Calculated properties

[GFN1-xTB (tight binding)] Ti4O5 [I4/m], +2% uniaxial strain along [001]: average volume per atom = 10 Å3/atom
[DFT-LDA] Pt3Te2 [R32]: calculated VBM–CBM gap = 0.0 eV